Calculated properties

Compound, Symmetry, Case, Method, Remark, Result
beta-Fe2PO5, -, "uniaxial [001] strain of +1.6%, laterally clamped", DFT-r2SCAN, -, avg. NN distance rNN 1.733 Å; minimum distance from P to its nearest neighbors 1.532 Å; maximum first-shell P–neighbour separation r_max 1.532 Å
Mg2Zn3CdO6, #8, "uniaxial [010] strain of +3%, laterally clamped", DFT-PBEsol, -, avg. NN distance rNN 2.006 Å; minimum distance from Cd to its nearest neighbors 2.174 Å; maximum first-shell Cd–neighbour separation r_max 2.196 Å
FeCoB2, #11, "[100], [010] shear strain component = +3.6%", DFT-PBEsol, -, avg. NN distance rNN 1.934 Å; minimum distance from Co to its nearest neighbors 2.071 Å; maximum first-shell Co–neighbour separation r_max 2.119 Å
TaMoSe3Te, -, "nanosheet, isotropic in-plane strain of -2%", DFT-r2SCAN, -, avg. NN distance rNN 2.582 Å; z_max − z_min of the atomic positions 3.585 Å; minimum distance from Se to its nearest neighbors 2.547 Å; maximum first-shell Se–neighbour separation r_max 2.578 Å
SrAlP, #129, keeping the SrSnP lattice, DFT-r2SCAN, -, avg. NN distance rNN 2.538 Å; mean first-shell distance at the Al site 2.257 Å
RuCoSn2, #191, keeping the FeCoSn2 lattice, DFT-PBEsol, -, avg. NN distance rNN 2.560 Å; average distance from the Ru site to its 10 nearest neighbors 2.644 Å
Fe3P, I-4, "+1% uniaxial strain along [001], other dimensions held", DFT-PBEsol, -, avg. NN distance rNN 2.239 Å; minimum distance from Fe to its nearest neighbors 2.217 Å; maximum first-shell Fe–neighbour separation r_max 2.903 Å
ZrGa2-type TiAl2, -, "uniaxial [010] strain of +2%, laterally clamped", DFT-PBE, -, avg. NN distance rNN 2.752 Å; minimum distance from Al to its nearest neighbors 2.735 Å; maximum first-shell Al–neighbour separation r_max 2.937 Å
Cr2MoO9, P-3m1, on the lattice of W2MoO9, DFT-PBE, -, avg. NN distance rNN 1.898 Å; average distance from the Cr site to its 6 nearest neighbors 1.892 Å
MgCd2S3, P63mc, "+2% biaxial strain in the (10-10) plane, other dimensions held", DFT-r2SCAN, -, avg. NN distance rNN 2.528 Å; minimum distance from S to its nearest neighbors 2.487 Å; maximum first-shell S–neighbour separation r_max 2.588 Å
AgScO2, #166, keeping the AgInO2 lattice, DFT-PBE, -, avg. NN distance rNN 2.159 Å; average distance from the Sc site to its 6 nearest neighbors 2.187 Å
monoclinic barium bismuth oxide, #12, "[100], [010] shear strain component = +3.38%", DFT-r2SCAN, -, avg. NN distance rNN 2.264 Å; maximum first-shell Ba–neighbour separation r_max 2.995 Å
titanium(III) bromide, -, "nanosheet, isotropic in-plane strain of +1.5%", DFT-PBEsol, -, avg. NN distance rNN 2.559 Å; z_max − z_min of the atomic positions 2.982 Å; minimum distance from Br to its nearest neighbors 2.559 Å; maximum first-shell Br–neighbour separation r_max 2.559 Å
CdC6, #191, -, DFT-PBE, -, avg. NN distance rNN 1.831 Å; lattice constant a 4.272 Å
MgAuSn, F-43m, on the lattice of MgCuSn, DFT-PBE, -, avg. NN distance rNN 2.705 Å; average distance from the Au site to its 8 nearest neighbors 2.705 Å
orthorhombic platinum monosilicide, #62, "uniaxial [100] strain of +1.5%, laterally clamped", DFT-PBEsol, -, avg. NN distance rNN 2.431 Å; minimum distance from Si to its nearest neighbors 2.431 Å; maximum first-shell Si–neighbour separation r_max 2.885 Å
SnGeO4, Cmmm, on the lattice of TiGeO4, DFT-PBEsol, -, avg. NN distance rNN 1.878 Å; average distance from the Sn site to its 6 nearest neighbors 1.997 Å
SnSClI, Cm, on the lattice of SnSeClI, PBE+D3(BJ), -, avg. NN distance rNN 2.598 Å; mean first-shell distance at the S site 2.591 Å
NaTi2CAs, #99, "uniaxial [100] strain of -3.6%, laterally clamped", DFT-PBEsol, -, avg. NN distance rNN 2.225 Å; minimum distance from C to its nearest neighbors 2.032 Å; maximum first-shell C–neighbour separation r_max 2.074 Å
LiAgTaNbO6, #146, keeping the NaLiTaNbO6 lattice, DFT-PBEsol, -, avg. NN distance rNN 1.979 Å; average distance from the Ag site to its 6 nearest neighbors 2.508 Å
ZrSnO4, #5, keeping the GeSnO4 lattice, DFT-PBEsol, doubtful, avg. NN distance rNN 1.933 Å; average distance from the Zr site to its 4 nearest neighbors 1.944 Å
V3Sb7, Im-3m, on the lattice of Mo3Sb7, DFT-r2SCAN, -, avg. NN distance rNN 2.801 Å; average distance from the V site to its 9 nearest neighbors 2.820 Å
CoNiTi2O6, #146, "[1-100], [11-20] shear strain component = +2.25%", DFT-PBE, -, avg. NN distance rNN 1.915 Å; minimum distance from Ni to its nearest neighbors 2.047 Å; maximum first-shell Ni–neighbour separation r_max 2.112 Å
MoTiCr2N4, #10, keeping the HfTiCr2N4 lattice, DFT-PBEsol, -, avg. NN distance rNN 2.088 Å; average distance from the Mo site to its 6 nearest neighbors 2.161 Å
ordered Ge0.625Si0.375, #8, "-4.5% biaxial strain parallel to (001), zero out-of-plane strain", DFT-PBE, -, avg. NN distance rNN 2.352 Å; minimum distance from Ge to its nearest neighbors 2.352 Å; maximum first-shell Ge–neighbour separation r_max 2.426 Å
InGaAsSb, #25, "+3% biaxial strain parallel to (001), zero out-of-plane strain", DFT-PBEsol, -, avg. NN distance rNN 2.638 Å; minimum distance from As to its nearest neighbors 2.582 Å; maximum first-shell As–neighbour separation r_max 2.698 Å
Ba2ZrHfO6, #123, keeping the Ba2ZrTiO6 lattice, DFT-PBEsol, -, avg. NN distance rNN 2.205 Å; average distance from the Hf site to its 6 nearest neighbors 2.038 Å
NaLaTi2O6, Amm2, +1.8% shear strain between [010] and [001], DFT-PBE, -, avg. NN distance rNN 2.048 Å; minimum distance from Ti to its nearest neighbors 1.865 Å; maximum first-shell Ti–neighbour separation r_max 2.096 Å
SrCaFeBiO6, #216, keeping the SrCaFeNbO6 lattice, DFT-PBEsol, -, avg. NN distance rNN 2.014 Å; average distance from the Bi site to its 6 nearest neighbors 2.035 Å
In2B5AlN8, P3m1, "+2% biaxial strain in the (0001) plane, other dimensions held", DFT-PBE, -, avg. NN distance rNN 1.656 Å; minimum distance from N to its nearest neighbors 1.485 Å; maximum first-shell N–neighbour separation r_max 1.833 Å
cadmium gallium sulfide, #82, keeping the CdAl2S4 lattice, DFT (LDA), -, avg. NN distance rNN 2.301 Å; average distance from the Ga site to its 4 nearest neighbors 2.269 Å
TaNbW2S8, #1, "-3% biaxial strain parallel to (100), zero out-of-plane strain", r2SCAN+D3(BJ), -, avg. NN distance rNN 2.400 Å; minimum distance from Ta to its nearest neighbors 2.418 Å; maximum first-shell Ta–neighbour separation r_max 2.437 Å